Relaxed structures from a DFT study of Ge on C's site at the perfect 60° dislocation in C (Fd-3m)

They can include metastable forms and reference structures, such as a clean host or a free molecule. Learned potentials proposed many of the starting structures, and made any amorphous part.

The defect in the dipole's cell (C575Ge), relaxed in r2SCAN:
576
Lattice="12.0139 -12.4428 -0.6618 14.2418 12.4428 0.4701 0 0 10.0687" pbc="T T T"
C 15.653 -0.22 -0.069
C 17.002 0.351 -0.085
C 12.983 -10.642 0.024
C 14.508 -10.138 0.042
C 10.175 -2.404 0.029
C 14.484 -2.337 0.017
C 11.55 -1.851 -0.011
C 15.902 -1.776 0.015
C 10.156 -10.096 0.059
C 10.254 -8.558 0.098
C 14.613 -8.587 0.074
C 16.128 -8.096 0.106
C 11.711 -8.049 0.081
C 11.745 -6.506 0.09
C 16.145 -6.518 0.112
C 8.885 -6.011 0.147
C 13.195 -5.985 0.08
C 8.872 -4.51 0.131
C 13.161 -4.431 0.063
C 17.611 -4.402 0.135
C 10.267 -3.951 0.08
C 14.6 -3.898 0.062
C 7.423 -2.124 0.141
Ge 19.172 -2.09 0.13
C 7.452 -6.494 0.221
C 17.629 -5.997 0.151
C 19.135 -3.965 0.186
C 7.206 -0.685 0.197
C 6.019 -4.047 0.327
C 21.013 -1.605 0.333
C 4.586 -4.475 0.395
C 6.043 -2.591 0.359
C 25.512 -0.26 0.43
C 21.245 -0.089 0.376
C 22.723 0.333 0.436
C 3.335 -1.869 0.522
C 22.945 1.87 0.543
C 3.574 -0.317 0.631
C 0.768 0.254 0.636
C 5.084 0.115 0.695
C 20.217 2.578 0.706
C 20.241 4.035 0.739
C 21.675 4.464 0.671
C 5.441 1.656 0.754
C 18.808 6.483 0.845
C 19.046 0.663 0.873
C 7.201 2.145 0.904
C 18.836 2.108 0.923
C 7.14 3.768 0.883
C 8.646 4.346 0.93
C 17.385 4.499 0.934
C 8.622 5.949 0.913
C 17.375 6.001 0.918
C 10.332 1.778 1.044
C 11.758 2.333 1.046
C 16.071 2.403 1.038
C 11.653 3.89 1.002
C 15.986 3.946 0.985
C 13.094 4.424 1.001
C 13.065 5.977 0.985
C 10.114 6.489 0.953
C 14.517 6.499 0.975
C 14.555 8.042 0.985
C 10.14 8.074 0.96
C 11.66 8.574 0.992
C 16.014 8.552 0.968
C 11.78 10.128 1.025
C 16.119 10.094 1.007
C 13.298 10.635 1.042
C 9.232 -0.343 1.145
C 10.584 0.221 1.131
C 14.694 1.848 1.075
C 13.507 -0.26 1.181
C 17.821 -0.08 1.245
C 14.895 0.29 1.165
C 10.82 -10.625 1.295
C 12.306 -10.116 1.295
C 12.413 -8.569 1.328
C 13.899 -8.059 1.334
C 13.927 -6.502 1.342
C 10.997 -4.454 1.339
C 15.367 -4.409 1.339
C 12.413 -3.918 1.314
C 12.305 -2.362 1.267
C 16.698 -2.27 1.344
C 9.445 -1.922 1.284
C 13.707 -1.822 1.253
C 9.561 -8.035 1.378
C 9.593 -6.516 1.391
C 18.392 -6.519 1.44
C 11.024 -5.993 1.356
C 15.402 -5.985 1.356
C 8.166 -4.053 1.417
C 16.836 -3.859 1.364
C 8.129 -2.586 1.359
C 6.732 -6.006 1.522
C 6.738 -4.531 1.534
C 19.885 -4.376 1.484
C 21.428 -3.829 1.546
C 18.083 -1.593 1.484
C 21.565 -2.237 1.597
C 23.125 -1.776 1.643
C 20.521 0.525 1.59
C 3.894 -3.944 1.691
C 3.963 -2.427 1.74
C 5.366 -2.015 1.702
C 23.35 -0.224 1.686
C 24.858 0.27 1.705
C 22.284 2.414 1.839
C 7.131 -0.625 1.898
C 5.664 -0.5 1.935
C 1.426 -0.275 1.886
C 2.947 0.224 1.911
C 20.854 1.998 1.873
C 22.362 3.932 1.89
C 3.178 1.765 1.961
C 4.771 2.235 2.01
C 4.849 3.808 2.04
C 6.381 4.302 2.11
C 19.525 4.51 2.054
C 19.527 5.989 2.065
C 8.037 1.678 2.227
C 18.16 2.491 2.24
C 9.422 3.845 2.221
C 18.11 4.005 2.179
C 10.889 4.399 2.243
C 15.255 4.45 2.244
C 10.857 5.971 2.227
C 15.233 5.987 2.226
C 7.877 6.466 2.161
C 12.334 6.492 2.241
C 16.664 6.511 2.191
C 16.699 8.027 2.204
C 8.34 0.147 2.302
C 12.533 1.818 2.331
C 16.815 1.916 2.316
C 9.519 2.279 2.26
C 13.937 2.359 2.316
C 13.838 3.913 2.269
C 12.37 8.049 2.251
C 13.857 8.562 2.256
C 13.973 10.11 2.29
C 15.46 10.62 2.291
C 11.343 -0.289 2.424
C 12.73 0.257 2.41
C 12.982 -10.641 2.542
C 14.478 -2.334 2.543
C 11.55 -1.852 2.511
C 15.895 -1.782 2.549
C 15.695 -0.218 2.466
C 17.079 0.39 2.459
C 10.15 -10.1 2.572
C 14.507 -10.135 2.56
C 10.251 -8.56 2.614
C 14.614 -8.584 2.592
C 16.132 -8.09 2.624
C 11.71 -8.05 2.597
C 11.743 -6.507 2.607
C 16.148 -6.507 2.629
C 13.194 -5.986 2.597
C 13.159 -4.431 2.58
C 10.267 -3.953 2.603
C 14.598 -3.898 2.58
C 10.177 -2.406 2.55
C 7.385 -2.045 2.571
C 7.45 -6.5 2.741
C 8.885 -6.017 2.673
C 17.64 -5.98 2.67
C 8.873 -4.518 2.659
C 17.608 -4.367 2.651
C 19.106 -3.793 2.694
C 19.014 -2.143 2.706
C 6.022 -4.028 2.838
C 20.828 -1.655 2.829
C 4.589 -4.465 2.909
C 6.041 -2.554 2.861
C 25.515 -0.259 2.949
C 21.097 -0.12 2.872
C 22.68 0.32 2.939
C 3.343 -1.869 3.046
C 22.928 1.863 3.056
C 3.6 -0.323 3.164
C 5.185 0.116 3.232
C 0.765 0.255 3.154
C 20.219 2.543 3.239
C 21.673 4.455 3.191
C 5.474 1.657 3.277
C 20.238 4.017 3.261
C 7.196 2.138 3.423
C 7.142 3.767 3.405
C 17.384 4.509 3.441
C 8.62 5.947 3.436
C 17.374 6.007 3.426
C 18.81 6.49 3.359
C 18.872 2.033 3.528
C 11.651 3.889 3.52
C 15.984 3.951 3.5
C 8.646 4.344 3.453
C 13.093 4.423 3.519
C 13.064 5.977 3.503
C 10.112 6.49 3.473
C 14.516 6.499 3.493
C 14.556 8.042 3.504
C 10.135 8.076 3.478
C 11.658 8.574 3.512
C 16.015 8.552 3.487
C 11.783 10.128 3.549
C 16.122 10.094 3.529
C 10.537 0.22 3.637
C 10.321 1.774 3.559
C 14.693 1.849 3.589
C 11.754 2.329 3.563
C 16.068 2.41 3.553
C 13.299 10.634 3.564
C 9.143 -0.363 3.654
C 13.508 -0.26 3.691
C 14.895 0.288 3.677
C 10.814 -10.627 3.811
C 12.303 -10.116 3.812
C 12.411 -8.57 3.845
C 12.413 -3.919 3.831
C 12.304 -2.363 3.785
C 16.719 -2.291 3.844
C 9.425 -1.908 3.792
C 13.703 -1.823 3.77
C 17.906 -0.149 3.806
C 13.898 -8.059 3.851
C 9.565 -8.036 3.896
C 9.596 -6.52 3.908
C 13.927 -6.503 3.859
C 11.025 -5.995 3.874
C 15.402 -5.984 3.873
C 10.998 -4.456 3.856
C 15.363 -4.412 3.856
C 8.147 -4.015 3.92
C 16.829 -3.861 3.88
C 8.093 -2.502 3.86
C 18.21 -1.691 3.896
C 18.392 -6.507 3.954
C 6.732 -5.999 4.035
C 6.734 -4.521 4.045
C 19.874 -4.318 3.988
C 21.412 -3.82 4.059
C 21.503 -2.243 4.094
C 23.103 -1.772 4.142
C 3.902 -3.941 4.21
C 5.411 -2.007 4.228
C 23.33 -0.229 4.192
C 24.851 0.27 4.216
C 20.601 0.491 4.166
C 19.127 0.613 4.201
C 3.985 -2.421 4.262
C 1.423 -0.274 4.398
C 2.937 0.224 4.42
C 20.896 2.005 4.398
C 22.302 2.418 4.361
C 22.368 3.934 4.409
C 5.761 -0.534 4.513
C 3.177 1.767 4.472
C 4.773 2.24 4.523
C 4.851 3.813 4.555
C 6.381 4.308 4.626
C 19.521 4.52 4.566
C 19.528 5.995 4.578
C 18.126 2.576 4.74
C 9.419 3.841 4.739
C 18.091 4.043 4.682
C 10.855 5.972 4.744
C 15.234 5.987 4.744
C 7.866 6.491 4.662
C 16.668 6.508 4.709
C 16.703 8.027 4.722
C 8.036 1.655 4.756
C 12.533 1.818 4.846
C 16.804 1.919 4.816
C 9.517 2.27 4.779
C 13.938 2.359 4.831
C 13.839 3.913 4.786
C 10.887 4.398 4.761
C 15.257 4.451 4.761
C 12.332 6.492 4.759
C 12.367 8.049 4.768
C 13.855 8.562 4.773
C 13.972 10.11 4.808
C 15.457 10.62 4.807
C 11.341 -0.291 4.933
C 8.392 0.104 4.891
C 12.731 0.258 4.917
C 11.547 -1.851 5.024
C 15.66 -0.226 4.967
C 17.015 0.34 4.955
C 12.983 -10.642 5.058
C 10.151 -10.101 5.093
C 14.51 -10.136 5.076
C 10.251 -8.561 5.132
C 14.614 -8.585 5.109
C 11.71 -8.05 5.115
C 16.132 -8.09 5.141
C 11.743 -6.507 5.124
C 16.149 -6.506 5.146
C 13.193 -5.986 5.114
C 13.158 -4.432 5.097
C 10.266 -3.951 5.114
C 14.596 -3.9 5.095
C 10.173 -2.404 5.063
C 14.482 -2.34 5.051
C 15.907 -1.788 5.053
C 8.885 -6.011 5.182
C 17.641 -5.976 5.186
C 8.871 -4.51 5.165
C 17.609 -4.365 5.166
C 19.113 -3.783 5.212
C 19.038 -2.158 5.185
C 7.422 -2.124 5.176
C 7.206 -0.685 5.232
C 7.452 -6.493 5.255
C 20.836 -1.661 5.348
C 4.587 -4.474 5.429
C 6.019 -4.047 5.361
C 6.043 -2.591 5.394
C 21.184 -0.122 5.406
C 25.51 -0.26 5.465
C 22.698 0.311 5.47
C 3.336 -1.869 5.556
C 22.933 1.861 5.578
C 3.575 -0.316 5.665
C 5.085 0.115 5.729
C 0.768 0.255 5.67
C 20.217 2.58 5.74
C 21.675 4.464 5.705
C 5.441 1.657 5.788
C 20.241 4.036 5.773
C 19.05 0.673 5.901
C 7.2 2.145 5.939
C 7.139 3.77 5.917
C 8.615 5.962 5.946
C 18.808 6.483 5.879
C 18.835 2.113 5.957
C 11.653 3.891 6.037
C 15.986 3.946 6.018
C 8.643 4.349 5.964
C 13.094 4.424 6.036
C 17.385 4.501 5.968
C 13.065 5.977 6.019
C 17.375 6.001 5.952
C 10.109 6.495 5.987
C 14.517 6.499 6.01
C 14.556 8.042 6.019
C 10.128 8.081 5.993
C 11.652 8.576 6.026
C 16.015 8.552 6.002
C 16.121 10.094 6.041
C 10.332 1.777 6.078
C 14.695 1.847 6.107
C 11.758 2.333 6.08
C 16.072 2.404 6.068
C 11.767 10.129 6.058
C 13.295 10.636 6.076
C 9.232 -0.343 6.18
C 13.506 -0.261 6.212
C 17.852 -0.106 6.235
C 10.583 0.221 6.165
C 14.897 0.287 6.196
C 10.817 -10.627 6.328
C 12.305 -10.116 6.328
C 12.411 -3.919 6.347
C 12.302 -2.363 6.299
C 16.717 -2.282 6.344
C 9.444 -1.922 6.319
C 13.703 -1.824 6.283
C 18.207 -1.67 6.349
C 12.412 -8.569 6.362
C 13.899 -8.058 6.367
C 9.56 -8.036 6.412
C 9.592 -6.517 6.425
C 13.927 -6.502 6.375
C 11.024 -5.994 6.39
C 15.402 -5.984 6.39
C 10.996 -4.455 6.373
C 15.363 -4.41 6.372
C 16.829 -3.858 6.391
C 8.129 -2.586 6.394
C 18.392 -6.509 6.47
C 19.873 -4.32 6.506
C 8.166 -4.053 6.452
C 6.732 -6.006 6.556
C 6.738 -4.531 6.568
C 21.411 -3.821 6.581
C 21.503 -2.246 6.612
C 20.506 0.524 6.622
C 3.894 -3.944 6.726
C 5.366 -2.015 6.737
C 23.107 -1.773 6.661
C 23.34 -0.229 6.714
C 24.854 0.269 6.736
C 3.964 -2.427 6.774
C 7.131 -0.626 6.932
C 1.427 -0.275 6.92
C 2.947 0.224 6.945
C 20.852 1.997 6.906
C 22.281 2.412 6.872
C 22.361 3.931 6.924
C 5.664 -0.5 6.969
C 3.178 1.766 6.995
C 4.772 2.236 7.043
C 4.851 3.811 7.074
C 6.381 4.305 7.142
C 19.525 4.511 7.088
C 19.527 5.989 7.099
C 18.11 4.005 7.214
C 7.865 6.489 7.177
C 16.665 6.511 7.226
C 16.699 8.027 7.238
C 8.34 0.147 7.337
C 8.036 1.677 7.26
C 16.819 1.91 7.332
C 9.519 2.278 7.293
C 13.938 2.358 7.348
C 18.16 2.493 7.271
C 9.421 3.844 7.252
C 13.838 3.912 7.302
C 10.888 4.4 7.275
C 15.255 4.449 7.277
C 10.856 5.972 7.259
C 15.233 5.987 7.26
C 12.333 6.493 7.274
C 12.368 8.049 7.282
C 13.857 8.562 7.288
C 13.974 10.11 7.321
C 15.461 10.62 7.323
C 12.73 0.256 7.442
C 12.533 1.817 7.364
C 11.55 -1.852 7.545
C 11.343 -0.29 7.457
C 15.696 -0.219 7.487
C 17.088 0.382 7.464
C 12.982 -10.641 7.575
C 10.15 -10.1 7.605
C 14.507 -10.135 7.593
C 10.251 -8.56 7.647
C 14.614 -8.584 7.625
C 11.71 -8.05 7.631
C 11.743 -6.507 7.641
C 13.194 -5.986 7.631
C 13.159 -4.431 7.614
C 10.267 -3.953 7.637
C 14.598 -3.898 7.611
C 10.177 -2.406 7.584
C 14.478 -2.335 7.56
C 7.385 -2.045 7.606
C 15.896 -1.783 7.558
C 16.131 -8.09 7.657
C 16.148 -6.508 7.662
C 8.885 -6.017 7.708
C 17.639 -5.98 7.701
C 8.873 -4.518 7.693
C 17.606 -4.368 7.68
C 19.098 -3.792 7.721
C 18.99 -2.143 7.65
C 7.45 -6.5 7.775
C 4.589 -4.465 7.944
C 6.022 -4.028 7.873
C 6.041 -2.554 7.896
C 20.839 -1.651 7.86
C 21.098 -0.118 7.903
C 25.516 -0.26 7.979
C 22.681 0.321 7.97
C 3.343 -1.87 8.08
C 22.928 1.864 8.088
C 3.6 -0.323 8.198
C 0.766 0.254 8.186
C 21.672 4.455 8.225
C 5.185 0.116 8.266
C 5.474 1.657 8.31
C 20.219 2.543 8.272
C 20.238 4.017 8.295
C 7.142 3.767 8.436
C 18.81 6.489 8.394
C 7.196 2.138 8.456
C 15.986 3.947 8.531
C 8.646 4.343 8.478
C 17.384 4.508 8.475
C 8.621 5.944 8.457
C 13.064 5.976 8.536
C 17.374 6.007 8.461
C 10.112 6.49 8.502
C 14.517 6.499 8.527
C 14.556 8.042 8.537
C 10.136 8.076 8.509
C 11.659 8.574 8.54
C 16.015 8.552 8.521
C 10.322 1.774 8.593
C 14.694 1.848 8.62
C 18.872 2.034 8.561
C 11.754 2.329 8.597
C 16.07 2.404 8.581
C 11.652 3.889 8.554
C 13.093 4.423 8.553
C 11.786 10.128 8.568
C 16.122 10.094 8.563
C 13.301 10.634 8.589
C 9.144 -0.363 8.688
C 13.509 -0.259 8.722
C 10.537 0.22 8.67
C 14.895 0.288 8.705
C 10.817 -10.625 8.844
C 12.304 -10.116 8.845
C 12.307 -2.363 8.818
C 16.689 -2.275 8.839
C 9.426 -1.908 8.827
C 13.708 -1.822 8.799
C 18.083 -1.616 8.753
C 17.867 -0.117 8.782
C 12.412 -8.569 8.879
C 13.898 -8.059 8.885
C 9.566 -8.035 8.93
C 9.596 -6.52 8.943
C 13.927 -6.503 8.893
C 11.026 -5.994 8.908
C 15.401 -5.986 8.907
C 10.999 -4.455 8.891
C 15.365 -4.411 8.89
C 12.414 -3.919 8.865
C 16.831 -3.861 8.907
C 8.094 -2.502 8.895
C 18.391 -6.518 8.984
C 19.887 -4.38 9.014
C 8.147 -4.015 8.954
C 6.732 -6 9.069
C 6.734 -4.521 9.08
C 21.43 -3.829 9.096
C 21.574 -2.233 9.12
C 3.902 -3.941 9.244
C 23.129 -1.775 9.162
C 23.343 -0.225 9.221
C 24.856 0.27 9.247
C 20.611 0.493 9.2
C 19.123 0.605 9.227
C 3.984 -2.421 9.296
C 5.41 -2.007 9.262
C 1.423 -0.274 9.431
C 20.897 2.007 9.431
C 22.304 2.42 9.394
C 22.369 3.935 9.443
C 5.761 -0.534 9.548
C 2.937 0.224 9.454
C 3.176 1.766 9.506
C 4.772 2.238 9.556
C 4.849 3.81 9.589
C 19.521 4.519 9.601
C 19.528 5.994 9.613
C 18.091 4.041 9.717
C 6.38 4.304 9.658
C 7.877 6.466 9.679
C 16.667 6.507 9.744
C 8.036 1.655 9.789
C 9.517 2.271 9.812
C 18.126 2.573 9.775
C 9.42 3.841 9.77
C 13.84 3.912 9.819
C 10.888 4.397 9.793
C 15.257 4.448 9.795
C 10.857 5.969 9.776
C 15.235 5.986 9.778
C 12.334 6.492 9.792
C 12.369 8.048 9.8
C 16.703 8.027 9.757
C 13.856 8.561 9.806
C 13.972 10.109 9.839
C 15.456 10.62 9.84
C 8.393 0.104 9.925
C 12.534 1.818 9.88
C 16.802 1.919 9.85
C 13.939 2.358 9.865
C 11.343 -0.29 9.967
C 12.732 0.258 9.951
